Relaxed structures from a DFT study of interstitial H near the interface of HfO2 on Ge(001)

They can include metastable forms and reference structures, such as a clean host or a free molecule. Learned potentials proposed many of the starting structures, and made any amorphous part.

A periodic cell (Ge88H5Hf37O86, charge +1), relaxed in r2SCAN:
216
Lattice="11.3521 0 0 0 11.3521 0 -0.0988 -0.4446 27.7928" pbc="T T T"
Ge 0.38 2.432 0.512
Ge 8.219 5.504 0.549
Ge 5.926 7.919 0.508
Ge 11.153 8.74 0.505
Ge 2.68 0.049 0.622
Ge 3.359 4.977 0.602
Ge 5.167 3.211 0.663
Ge 8.833 11.272 0.709
Ge 9.859 7.012 1.716
Ge 7.115 9.775 1.727
Ge 4.234 1.368 1.943
Ge 1.498 4.108 1.918
Ge 4.231 6.878 1.922
Ge 1.343 9.898 2.005
Ge 10.119 1.387 2.099
Ge 6.976 4.084 2.051
Ge 11.328 5.599 3.175
Ge 5.695 11.215 3.208
Ge 2.819 8.402 3.272
Ge 8.512 8.412 3.267
Ge 2.806 2.688 3.438
Ge 8.524 2.738 3.38
Ge 5.663 5.593 3.456
Ge 0.04 11.256 3.539
Ge 7.094 1.254 4.71
Ge 9.943 4.226 4.727
Ge 1.388 6.978 4.674
Ge 4.264 9.837 4.693
Ge 4.231 4.14 4.804
Ge 7.1 7.05 4.775
Ge 9.888 9.803 4.78
Ge 1.441 1.332 4.91
Ge 5.69 2.707 6.141
Ge 2.797 5.589 6.142
Ge -0.008 8.386 6.136
Ge -0.02 2.795 6.204
Ge 8.522 5.629 6.17
Ge 5.664 8.453 6.172
Ge 2.885 11.234 6.211
Ge 8.483 11.24 6.176
Ge 7.089 4.168 7.55
Ge 4.295 1.328 7.61
Ge 9.889 1.344 7.578
Ge 1.414 4.212 7.61
Ge 4.209 7.017 7.558
Ge 9.936 7.026 7.61
Ge 1.403 9.809 7.564
Ge 7.081 9.858 7.615
Ge -0.028 -0.103 8.954
Ge 5.689 -0.079 9.038
Ge 2.861 2.781 8.986
Ge 8.503 2.791 9.001
Ge -0.009 5.616 9.021
Ge 5.638 5.587 8.952
Ge 2.795 8.409 9.007
Ge 8.528 8.467 9.024
Ge 1.394 1.343 10.312
Ge 7.062 7.018 10.346
Ge 7.102 1.373 10.425
Ge 9.945 4.197 10.426
Ge 4.221 9.843 10.383
Ge 4.245 4.212 10.455
Ge 1.355 7.041 10.473
Ge 9.942 9.887 10.489
Ge 2.78 -0.058 11.725
Ge 0.034 2.731 11.783
Ge 5.687 2.772 11.849
Ge 8.509 5.67 11.776
Ge 5.639 8.409 11.766
Ge 8.552 0.031 11.875
Ge 2.738 5.588 11.866
Ge -0.012 8.468 11.968
Ge 7.03 9.944 13.111
Ge 4.149 1.364 13.151
Ge 7.252 4.122 13.202
Ge 4.188 7.002 13.213
Ge 10.013 1.41 13.341
Ge 1.321 4.172 13.298
Ge 1.464 9.953 13.298
Ge 9.872 7.023 13.361
Ge 5.858 5.691 14.346
Ge 5.451 -0.168 14.469
Ge 2.609 2.55 14.637
Ge 9.141 3.329 14.614
Ge 10.83 5.135 14.555
Ge 8.173 8.395 14.581
Ge 3.193 8.778 14.57
Ge 0.192 0.14 14.785
O 6.74 7.26 14.768
O 4.356 9.996 15.283
O 1.462 1.335 15.423
H 6.225 0.534 15.589
H 11.257 5.397 15.992
O 3.441 2.864 16.14
O 5.754 5.259 16.066
O 2.447 8.5 16.12
O 10.674 10.85 16.161
O 8.018 8.797 16.321
O 8.822 2.998 16.375
O 2.947 5.72 16.363
H 1.96 9.898 16.6
O 8.393 5.928 16.716
Hf 6.57 7.135 16.914
O 7.853 0.507 17.281
O 4.909 8.061 17.26
O 0.042 8.176 17.306
O 1.954 10.589 17.333
O 4.18 0.526 17.424
O 5.732 3.064 17.484
Hf 7.466 4.231 17.523
Hf 3.923 4.449 17.511
Hf 1.849 7.017 17.485
Hf 2.275 1.428 17.681
Hf 3.999 9.739 17.805
O 0.222 5.775 17.885
Hf 6.051 1.138 17.967
O 0.286 1.161 18.006
Hf 9.624 1.716 17.991
O 2.074 3.4 18.078
Hf -0.044 10.151 18.067
Hf 9.82 6.984 18.19
Hf 8.025 9.952 18.167
O 6.011 10.274 18.265
O 5.89 5.628 18.42
O 7.653 7.715 18.573
O 9.625 -0.123 18.818
O 2.407 8.451 18.84
O 7.983 2.631 18.907
O 10.41 3.414 18.933
O 2.795 5.709 18.874
O 9.758 8.958 18.912
O 8.366 5.185 19.053
Hf 0.787 4.363 19.266
O 2.639 1.17 19.704
O 4.175 3.747 19.81
O 3.982 10.134 19.775
O 5.694 1.004 19.912
Hf 6.839 6.421 20.007
O 10.26 6.578 20.035
O 0.51 10.473 20.027
O 7.727 10.279 20.18
Hf 8.984 3.808 20.488
O 5.992 8.163 20.569
Hf 4.271 2.069 20.822
O 1.195 2.983 20.782
Hf 3.379 5.435 20.816
Hf 2.498 9.096 20.805
Hf 5.786 10.278 20.758
O 10.189 1.459 20.895
Hf 9.624 10.381 20.922
O 1.248 5.546 20.952
Hf 0.974 0.964 21.108
O 3.367 7.351 21.347
O 7.809 5.277 21.372
O 5.346 5.74 21.481
O 10.449 4.428 21.713
Hf 10.899 6.733 21.881
O 9.485 8.581 21.9
O 0.887 8.293 22.007
O 8.062 2.929 22.137
O 4.185 9.513 22.131
O 2.003 10.761 22.093
O 5.412 0.318 22.356
O 3.046 1.67 22.378
Hf 5.159 7.72 22.438
O 10.889 -0.348 22.465
O 8.366 0.038 22.481
O 5.232 3.043 22.473
O 2.946 4.38 22.49
Hf 0.899 3.996 22.571
Hf 9.518 1.638 22.822
Hf 6.68 4.413 22.818
O 6.72 9.234 22.792
O 0.364 1.974 23.102
Hf 3.627 -0.156 23.386
O 9.513 6.452 23.365
O 6.78 6.706 23.353
O 0.681 5.815 23.533
Hf 0.654 9.684 23.486
Hf 8.388 8.203 23.652
Hf 6.768 -0.247 23.877
Hf 3.718 3.2 23.909
O 2.534 9.669 24.266
O 9.713 3.407 24.439
O 4.601 7.433 24.363
O 10.39 8.898 24.489
O 1.693 3.637 24.594
O 4.933 4.656 24.592
O 7.427 4.605 24.697
O 9.853 0.948 24.778
O 2.922 1.359 24.831
O 7.264 1.543 24.755
O 5.006 10.488 24.758
O 8.089 9.902 24.925
Hf 0.891 1.64 25.091
Hf 9.358 5.396 25.05
O 0.501 -0.368 25.191
Hf 6.125 6.272 25.274
Hf 1.42 5.681 25.447
O 8.114 7.027 25.478
Hf 3.671 8.776 25.649
Hf 9.878 10.469 25.659
Hf 8.72 2.321 25.831
O 2.193 7.448 25.824
O 10.993 5.691 26.189
O 11.027 2.336 26.674
O 5.291 7.78 26.663
O 2.694 4.78 26.782
O 8.667 0.47 27.024
H 5.547 2.378 27.044
O 8.683 4.104 26.968
H 0.398 7.936 26.997
O 3.346 9.925 27.261
O 1.519 0.851 27.617
O 6.736 6.01 27.614
O 9.943 9.665 27.647

A periodic cell (Ge88H5Hf37O86, net moment 1 μB), relaxed in r2SCAN:
216
Lattice="11.3521 0 0 0 11.3521 0 -0.0988 -0.4446 27.7928" pbc="T T T"
Ge 0.362 2.41 0.509
Ge 8.19 5.485 0.534
Ge 5.9 7.897 0.503
Ge 11.123 8.723 0.476
Ge 2.662 0.038 0.619
Ge 5.14 3.177 0.628
Ge 3.343 4.947 0.587
Ge 8.811 11.249 0.695
Ge 9.845 6.986 1.694
Ge 7.099 9.748 1.72
Ge 4.225 1.346 1.935
Ge 1.49 4.08 1.912
Ge 4.216 6.837 1.916
Ge 6.952 4.045 2.022
Ge 1.322 9.866 1.979
Ge 10.107 1.349 2.091
Ge 11.321 5.577 3.155
Ge 2.809 8.375 3.244
Ge 5.687 11.189 3.199
Ge 8.507 8.384 3.251
Ge 2.804 2.665 3.433
Ge 8.514 2.713 3.352
Ge 5.661 5.559 3.441
Ge 0.039 11.222 3.527
Ge 7.096 1.225 4.699
Ge 9.938 4.193 4.699
Ge 1.387 6.947 4.66
Ge 4.255 9.799 4.67
Ge 4.235 4.112 4.8
Ge 7.103 7.015 4.759
Ge 9.892 9.766 4.769
Ge 1.445 1.296 4.898
Ge 5.699 2.679 6.133
Ge 2.807 5.566 6.131
Ge 0 8.354 6.128
Ge 5.672 8.429 6.146
Ge -0.011 2.767 6.178
Ge 8.535 5.6 6.151
Ge 2.901 11.206 6.197
Ge 8.502 11.215 6.158
Ge 7.106 4.14 7.537
Ge 4.23 6.993 7.543
Ge 1.421 9.779 7.55
Ge 4.311 1.295 7.605
Ge 9.916 1.313 7.564
Ge 1.427 4.17 7.59
Ge 9.95 6.983 7.605
Ge 7.103 9.823 7.589
Ge 0.006 -0.126 8.942
Ge 5.668 5.571 8.937
Ge 5.739 -0.1 9.012
Ge 2.889 2.763 8.977
Ge 8.537 2.768 8.979
Ge 0.023 5.574 9.005
Ge 2.823 8.387 8.993
Ge 8.551 8.443 9.006
Ge 1.429 1.311 10.313
Ge 7.093 6.991 10.347
Ge 7.152 1.349 10.41
Ge 4.278 4.2 10.442
Ge 9.981 4.157 10.42
Ge 4.28 9.818 10.351
Ge 1.395 6.995 10.451
Ge 9.973 9.857 10.469
Ge 2.882 -0.064 11.697
Ge 0.059 2.685 11.791
Ge 5.764 2.785 11.811
Ge 8.569 5.657 11.765
Ge 5.662 8.384 11.764
Ge 8.607 0.012 11.866
Ge 2.79 5.579 11.869
Ge 0.028 8.427 11.917
Ge 4.249 1.384 13.123
Ge 7.076 9.916 13.084
Ge 7.335 4.095 13.199
Ge 1.58 9.86 13.196
Ge 1.365 4.134 13.272
Ge 4.217 6.996 13.253
Ge 10.04 1.378 13.399
Ge 9.931 7.005 13.359
Ge 5.942 5.69 14.308
Ge 5.537 -0.152 14.433
Ge 10.903 5.118 14.542
Ge 0.397 0.081 14.617
Ge 2.691 2.541 14.606
Ge 8.235 8.403 14.577
Ge 9.201 3.323 14.679
O 6.791 7.279 14.741
Ge 3.216 8.764 14.668
O 1.643 1.188 15.329
O 4.354 10.09 15.254
H 6.31 0.515 15.578
H 11.056 9.474 15.807
O 5.819 5.276 16.032
H 0.005 5.401 15.962
O 11.002 10.442 15.991
O 3.345 2.902 16.181
O 2.533 8.559 16.265
O 8.049 8.843 16.312
O 8.808 3.023 16.428
O 2.921 5.738 16.377
O 8.412 5.969 16.705
Hf 6.544 7.185 16.881
O 11.236 8.084 17.054
O 4.963 8.21 17.18
O 7.949 0.528 17.329
O 4.263 0.651 17.361
Hf 1.747 7.002 17.448
O 5.689 3.113 17.468
Hf 7.421 4.253 17.468
O 0.196 1.405 17.633
Hf 2.245 1.445 17.648
Hf 3.876 4.48 17.56
Hf 3.988 9.951 17.572
O 2.021 10.737 17.616
O 0.166 5.757 17.884
Hf 6.142 1.213 18.001
Hf 9.632 1.704 18.101
O 2.077 3.456 18.172
Hf 9.744 6.904 18.201
Hf 0.235 9.881 18.17
Hf 8.11 9.939 18.182
O 6.062 10.371 18.282
O 5.782 5.707 18.377
O 7.627 7.749 18.558
O 9.817 -0.248 18.703
O 7.886 2.677 18.918
O 2.763 5.828 18.887
O 10.35 3.453 19.013
O 8.245 5.233 19.009
O 1.672 8.433 18.969
O 9.834 8.822 19.016
Hf 0.734 4.385 19.306
O 3.903 9.929 19.59
O 2.61 1.21 19.724
O 4.153 3.825 19.827
O 5.605 1.029 19.899
Hf 6.747 6.457 19.968
O 10.184 6.31 20.066
O 0.507 10.509 20.122
O 7.76 10.333 20.163
Hf 8.94 3.949 20.486
O 5.973 8.208 20.537
Hf 5.724 10.292 20.606
O 10.189 1.363 20.839
Hf 4.216 2.125 20.815
O 1.154 2.998 20.808
Hf 3.324 5.496 20.831
Hf 2.393 9.144 20.786
Hf 9.674 10.377 20.907
O 1.199 5.552 20.988
Hf 0.985 0.981 21.172
O 3.32 7.417 21.326
O 7.745 5.367 21.36
O 5.29 5.801 21.479
O 10.389 4.337 21.822
Hf 10.856 6.735 21.886
O 9.477 8.559 21.898
O 0.841 8.292 22.03
O 4.187 9.586 22.033
O 8.024 2.976 22.09
O 1.994 10.76 22.121
O 5.407 0.338 22.312
O 3.01 1.685 22.375
Hf 5.135 7.785 22.421
O 8.367 0.079 22.467
O 5.196 3.074 22.479
O 2.923 4.406 22.501
O 10.877 10.983 22.508
Hf 0.87 4.004 22.598
Hf 9.5 1.684 22.784
Hf 6.644 4.45 22.8
O 6.716 9.231 22.782
O 0.343 1.967 23.109
O 6.739 6.726 23.347
Hf 3.64 -0.144 23.364
O 9.477 6.44 23.363
O 0.642 5.834 23.541
Hf 0.641 9.669 23.52
Hf 8.363 8.202 23.646
Hf 6.763 -0.232 23.808
Hf 3.693 3.224 23.919
O 4.571 7.46 24.337
O 2.542 9.68 24.253
O 9.667 3.406 24.435
O 10.373 8.883 24.507
O 1.66 3.645 24.602
O 4.888 4.679 24.615
O 9.819 0.954 24.746
O 7.225 1.55 24.739
O 7.384 4.62 24.671
O 5.003 10.491 24.724
O 2.911 1.373 24.828
O 8.069 9.912 24.895
Hf 0.882 1.629 25.102
Hf 9.322 5.387 25.053
O 0.481 -0.368 25.208
Hf 6.092 6.288 25.261
Hf 1.388 5.695 25.451
O 8.084 7.029 25.473
Hf 3.657 8.788 25.641
Hf 9.842 10.477 25.64
Hf 8.684 2.3 25.816
O 2.166 7.467 25.806
O 10.96 5.69 26.19
O 11.009 2.322 26.67
O 5.261 7.771 26.657
O 2.659 4.795 26.78
O 8.648 4.097 26.939
O 8.641 0.461 27.013
H 5.513 2.339 27.009
H 0.367 7.933 26.965
O 3.345 9.935 27.25
O 1.513 0.845 27.602
O 6.712 5.998 27.598
O 9.911 9.648 27.62

A periodic cell (Ge88H5Hf37O86, net moment 1 μB), relaxed in r2SCAN:
216
Lattice="11.3521 0 0 0 11.3521 0 -0.0988 -0.4446 27.7928" pbc="T T T"
Ge 0.316 2.415 0.481
Ge 8.139 5.474 0.53
Ge 5.867 7.9 0.513
Ge 11.094 8.696 0.474
Ge 2.615 0.041 0.608
Ge 5.085 3.179 0.625
Ge 3.269 4.932 0.616
Ge 8.794 11.211 0.698
Ge 9.799 6.973 1.688
Ge 7.06 9.745 1.717
Ge 4.172 1.346 1.929
Ge 1.43 4.059 1.935
Ge 4.157 6.848 1.894
Ge 6.898 4.04 2.014
Ge 1.278 9.866 1.967
Ge 10.061 1.354 2.069
Ge 11.259 5.563 3.159
Ge 2.751 8.374 3.244
Ge 8.456 8.373 3.244
Ge 5.633 11.188 3.186
Ge 8.457 2.704 3.341
Ge 2.743 2.64 3.439
Ge 5.595 5.557 3.422
Ge 11.331 11.218 3.506
Ge 1.324 6.946 4.648
Ge 7.035 1.226 4.683
Ge 9.873 4.186 4.694
Ge 7.039 7.01 4.739
Ge 4.201 9.804 4.66
Ge 4.17 4.109 4.781
Ge 9.831 9.768 4.752
Ge 1.374 1.279 4.887
Ge 5.63 2.677 6.116
Ge 2.737 5.558 6.115
Ge 8.46 5.592 6.135
Ge 11.282 8.349 6.114
Ge 5.606 8.419 6.129
Ge 8.428 11.21 6.141
Ge 11.269 2.755 6.162
Ge 2.819 11.19 6.185
Ge 9.84 1.309 7.545
Ge 7.031 4.141 7.518
Ge 4.155 6.99 7.518
Ge 1.347 9.765 7.54
Ge 4.219 1.3 7.571
Ge 1.348 4.169 7.566
Ge 9.872 6.981 7.581
Ge 7.02 9.827 7.566
Ge 11.274 -0.14 8.923
Ge 5.578 5.563 8.919
Ge 5.613 -0.117 8.978
Ge 2.789 2.752 8.957
Ge 8.455 2.765 8.956
Ge 11.293 5.569 8.986
Ge 2.745 8.365 8.979
Ge 8.462 8.437 8.976
Ge 1.356 1.291 10.292
Ge 7.032 1.341 10.333
Ge 6.993 7.007 10.311
Ge 9.902 4.149 10.401
Ge 4.172 4.202 10.415
Ge 1.322 6.98 10.436
Ge 4.171 9.804 10.351
Ge 9.89 9.829 10.434
Ge 2.723 -0.135 11.719
Ge 5.633 2.753 11.75
Ge 8.464 5.666 11.709
Ge 8.511 0.026 11.765
Ge -0.042 2.633 11.769
Ge 5.549 8.37 11.766
Ge 2.699 5.571 11.89
Ge 0.018 8.467 11.905
Ge 6.996 9.938 13.011
Ge 4.123 1.349 13.063
Ge 7.168 4.124 13.083
Ge 10.01 1.235 13.347
Ge 1.27 4.08 13.253
Ge 9.885 7.004 13.265
Ge 4.049 7.079 13.302
Ge 1.184 10.16 13.319
Ge 5.819 5.726 14.288
Ge 5.477 -0.122 14.395
Ge 9.031 3.251 14.47
Ge 10.748 5.056 14.454
Ge 8.208 8.425 14.464
Ge 2.783 2.656 14.608
O 6.782 7.281 14.693
Ge 2.988 8.972 14.652
O 4.323 10.121 15.275
H 0.003 10.248 15.398
H 6.267 0.568 15.526
O 1.957 1.445 15.727
O 3.934 3.405 15.652
Ge 0.092 1.291 15.915
H 11.178 5.331 15.883
O 5.889 5.335 16.04
O 8.553 3.122 16.183
O 8.068 8.906 16.216
O 11.212 10.745 16.22
O 3.006 5.859 16.284
O 2.558 8.608 16.32
O 8.496 6.051 16.689
Hf 6.668 7.22 16.818
O -0.047 7.999 17.082
O 5.036 8.164 17.23
Hf 4.079 4.569 17.331
O 4.383 0.713 17.438
Hf 7.498 4.277 17.42
Hf 1.843 6.975 17.439
O 8.128 0.618 17.535
O 5.787 3.136 17.538
Hf 4.143 9.901 17.578
O 2.168 10.696 17.743
O 0.304 1.435 17.794
Hf 2.522 1.306 17.912
O 0.28 5.689 17.911
O 2.387 3.358 17.958
Hf 6.288 1.271 18.087
Hf 0.367 9.74 18.102
Hf 8.178 9.928 18.113
Hf 9.859 6.82 18.22
O 6.191 10.414 18.152
O 5.857 5.73 18.363
O 7.725 7.821 18.523
Hf 9.712 1.606 18.633
O 9.988 10.909 18.635
O 2.874 5.701 18.828
O 8.34 5.322 18.946
O 8.014 2.777 18.968
O 10.498 3.506 19.018
O 1.833 8.364 18.977
Hf 1.017 4.269 19.166
O 10.038 8.667 19.164
O 4.082 9.913 19.621
O 2.777 1.109 19.926
Hf 6.822 6.528 19.913
O 5.779 0.987 19.977
O 4.246 3.71 20.02
O 10.244 6.151 20.129
O 7.907 10.29 20.136
O 0.643 10.467 20.096
Hf 9.137 4.189 20.456
O 6.033 8.234 20.538
O 10.151 1.303 20.66
O 1.165 2.894 20.736
Hf 5.866 10.293 20.73
Hf 3.442 5.436 20.81
Hf 2.503 9.144 20.772
Hf 9.848 10.104 20.769
O 1.327 5.416 20.897
Hf 4.402 2.053 21.032
Hf 1.029 0.907 21.207
O 7.874 5.549 21.331
O 3.389 7.392 21.292
O 5.396 5.803 21.453
O 10.49 4.35 21.947
Hf 10.927 6.66 21.942
O 9.489 8.446 21.907
O 8.114 3.107 21.976
O 0.86 8.29 21.992
O 4.208 9.587 22.08
O 2.014 10.746 22.176
O 5.357 0.38 22.381
Hf 5.159 7.786 22.412
O 10.833 10.945 22.4
O 8.186 0.286 22.529
O 3.03 1.724 22.487
Hf 1.008 3.95 22.528
O 3.047 4.443 22.559
Hf 9.475 1.719 22.74
O 5.3 3.119 22.667
Hf 6.769 4.522 22.698
O 6.731 9.293 22.729
O 0.335 1.923 23.087
O 9.537 6.41 23.428
O 6.75 6.76 23.358
Hf 3.615 -0.145 23.453
O 0.786 5.823 23.47
Hf 0.625 9.659 23.49
Hf 8.366 8.163 23.66
Hf 6.753 -0.201 23.898
Hf 3.746 3.27 24.047
O 4.57 7.465 24.32
O 2.49 9.661 24.298
O 9.511 3.347 24.408
O 10.367 8.885 24.49
O 1.662 3.616 24.569
O 7.274 4.641 24.616
O 9.654 0.91 24.684
O 4.972 10.443 24.761
O 2.936 1.369 24.93
O 7.014 1.535 24.95
O 8.048 9.873 24.893
O 4.711 4.732 24.956
O 0.423 -0.322 25.128
Hf 0.926 1.646 25.115
Hf 9.258 5.338 25.087
Hf 6.035 6.287 25.283
Hf 1.396 5.664 25.43
O 8.076 7.001 25.489
Hf 9.822 10.478 25.626
Hf 3.643 8.767 25.66
Hf 8.598 2.244 25.834
O 2.194 7.407 25.85
O 10.942 5.656 26.108
O 10.975 2.305 26.628
O 5.255 7.793 26.661
O 2.457 4.68 26.848
O 8.581 4.083 26.917
O 8.639 0.42 27.012
H 5.45 2.332 27.009
H 0.333 7.883 26.968
O 3.298 9.926 27.25
O 1.462 0.838 27.57
O 6.668 5.997 27.599
O 9.894 9.624 27.608

A periodic cell (Ge88H5Hf37O86, charge -1), relaxed in r2SCAN:
216
Lattice="11.3521 0 0 0 11.3521 0 -0.0988 -0.4446 27.7928" pbc="T T T"
Ge 0.331 2.439 0.465
Ge 8.141 5.509 0.536
Ge 5.859 7.939 0.513
Ge 11.089 8.753 0.451
Ge 2.642 0.068 0.604
Ge 5.106 3.213 0.639
Ge 3.292 4.971 0.633
Ge 8.785 11.269 0.69
Ge 9.812 7.009 1.675
Ge 7.074 9.773 1.715
Ge 4.195 1.37 1.933
Ge 1.444 4.077 1.928
Ge 4.182 6.873 1.922
Ge 6.918 4.072 2.032
Ge 1.295 9.891 1.958
Ge 10.08 1.384 2.065
Ge 11.276 5.588 3.149
Ge 8.474 8.396 3.241
Ge 5.653 11.209 3.191
Ge 2.765 8.396 3.253
Ge 2.761 2.663 3.438
Ge 8.481 2.729 3.351
Ge 5.618 5.58 3.448
Ge -0.006 11.24 3.505
Ge 7.06 1.24 4.688
Ge 9.902 4.209 4.701
Ge 1.342 6.956 4.651
Ge 4.226 9.823 4.668
Ge 4.19 4.12 4.791
Ge 7.07 7.033 4.752
Ge 9.852 9.779 4.756
Ge 1.399 1.297 4.89
Ge 5.653 2.684 6.125
Ge 2.754 5.565 6.123
Ge 8.492 5.612 6.148
Ge 5.631 8.435 6.144
Ge 11.312 8.363 6.118
Ge 8.442 11.21 6.15
Ge 11.293 2.766 6.174
Ge 2.85 11.209 6.191
Ge 9.871 1.291 7.542
Ge 7.067 4.14 7.516
Ge 4.18 6.995 7.521
Ge 1.389 9.773 7.544
Ge 4.256 1.3 7.595
Ge 1.38 4.169 7.588
Ge 9.913 6.996 7.593
Ge 7.041 9.833 7.603
Ge 8.48 2.738 8.941
Ge 5.608 5.564 8.906
Ge 11.317 11.207 8.93
Ge 5.627 -0.117 9.032
Ge 2.818 2.736 8.985
Ge -0.027 5.572 9.001
Ge 2.785 8.378 8.991
Ge 8.516 8.451 8.999
Ge 1.365 1.287 10.334
Ge 7.034 6.997 10.288
Ge 7.075 1.334 10.371
Ge 9.939 4.103 10.366
Ge 4.208 4.205 10.413
Ge 1.346 7.012 10.442
Ge 4.176 9.804 10.423
Ge 9.935 9.861 10.47
Ge 8.471 5.569 11.636
Ge 2.683 -0.151 11.814
Ge 8.618 0.096 11.823
Ge 11.298 2.612 11.799
Ge 5.656 2.755 11.77
Ge 5.659 8.385 11.764
Ge 2.746 5.589 11.861
Ge 0 8.419 11.947
Ge 7.16 9.911 13.019
Ge 4.16 1.325 13.086
Ge 7.268 4.044 13.105
Ge 1.308 4.101 13.208
Ge 9.825 6.878 13.192
Ge 4.23 6.988 13.24
Ge 10.217 1.102 13.472
Ge 1.286 9.936 13.509
Ge 5.623 -0.119 14.349
Ge 5.986 5.696 14.295
Ge 10.772 5.016 14.43
Ge 9.137 3.132 14.494
Ge 8.423 8.446 14.504
Ge 2.804 2.7 14.583
Ge 3.242 8.84 14.566
O 6.856 7.27 14.702
O 4.503 10.076 15.195
H 1.316 0.906 15.318
Ge 10.803 9.444 15.384
H 6.358 0.634 15.481
O 1.813 1.618 15.749
O 3.939 3.344 15.692
H 11.215 5.387 15.833
O 5.918 5.292 16.044
O 8.592 3.054 16.197
O 3.055 5.808 16.281
O 2.889 8.538 16.251
O 8.028 8.809 16.265
O 0.319 8.286 16.516
O 8.504 5.952 16.695
O 10.456 10.609 16.724
Hf 6.679 7.195 16.825
Hf 1.924 7.051 17.327
O 4.349 0.703 17.426
Hf 7.501 4.185 17.43
Hf 4.095 4.52 17.366
O 5.078 8.087 17.378
Hf 4.198 9.88 17.446
O 5.813 3.052 17.512
O 2.125 10.678 17.464
O 8.257 0.572 17.647
O 6.236 10.407 17.814
Hf 2.456 1.272 17.92
O 2.323 3.342 17.926
O 0.278 5.901 17.864
Hf 6.3 1.15 18.014
Hf 8.359 9.892 18.063
Hf 9.728 6.647 18.244
Hf 0.359 9.883 18.233
O 5.835 5.637 18.384
O 7.712 7.736 18.573
O 10.047 8.591 18.564
O 0.483 1.167 18.668
Hf 9.776 1.573 18.687
O 2.842 5.691 18.804
O 10.515 3.59 18.862
O 1.81 8.339 18.913
O 8.061 2.753 19.003
O 8.302 5.25 18.979
Hf 1.006 4.352 19.106
O 9.896 10.911 19.315
O 4.049 9.904 19.525
O 5.766 0.935 19.905
O 2.89 1.139 19.926
Hf 6.773 6.484 19.917
O 4.278 3.748 19.958
O 7.619 10.165 20.021
O 0.971 10.402 20.06
O 10.194 6.155 20.175
Hf 9.146 4.097 20.471
O 5.953 8.191 20.555
O 1.248 2.993 20.702
Hf 2.487 9.157 20.722
Hf 5.704 10.272 20.686
O 10.065 1.782 20.753
Hf 3.42 5.452 20.784
Hf 0.955 0.95 20.884
O 1.287 5.487 20.899
Hf 4.458 2.094 20.971
Hf 9.236 10.358 21.199
O 7.86 5.501 21.324
O 3.365 7.377 21.308
O 5.367 5.801 21.494
Hf 10.962 6.69 21.946
O 9.41 8.507 21.915
O 10.484 4.311 21.991
O 0.852 8.342 22.023
O 8.083 3.128 22.072
O 4.156 9.593 22.065
O 1.989 10.909 22.145
O 10.843 -0.214 22.236
O 5.377 0.376 22.335
O 8.244 0.279 22.431
Hf 5.126 7.77 22.403
O 3.16 1.819 22.511
Hf 1.04 3.971 22.518
O 3.066 4.486 22.544
O 5.346 3.157 22.627
Hf 6.766 4.568 22.738
O 6.755 9.31 22.728
Hf 9.568 1.913 22.793
O 0.345 2.035 23.159
Hf 3.595 -0.069 23.394
O 9.56 6.456 23.444
O 6.744 6.775 23.385
Hf 0.618 9.833 23.385
O 0.789 5.839 23.474
Hf 8.344 8.17 23.709
Hf 6.718 -0.197 23.883
Hf 3.794 3.286 24
O 4.569 7.506 24.336
O 2.448 9.757 24.282
O 9.521 3.378 24.448
O 10.344 9.022 24.406
O 9.486 0.928 24.644
O 1.741 3.678 24.586
O 7.315 4.663 24.675
O 4.974 10.476 24.713
O 2.993 1.405 24.934
O 6.908 1.576 24.905
O 4.769 4.772 24.91
O 8.006 9.9 24.918
O 0.364 -0.197 25.068
Hf 1.007 1.73 25.128
Hf 9.286 5.372 25.104
Hf 6.033 6.315 25.311
Hf 1.425 5.707 25.426
O 8.101 7.034 25.515
Hf 3.623 8.826 25.618
Hf 9.802 10.548 25.605
Hf 8.479 2.286 25.808
O 2.185 7.469 25.829
O 10.974 5.683 26.123
O 11.013 2.339 26.611
O 5.229 7.829 26.668
O 8.594 4.1 26.944
O 2.511 4.775 26.861
H 0.31 7.95 26.931
O 8.593 0.499 27.016
H 5.479 2.374 27.022
O 3.325 9.968 27.235
O 1.49 0.864 27.565
O 6.663 6.03 27.6
O 9.892 9.695 27.59
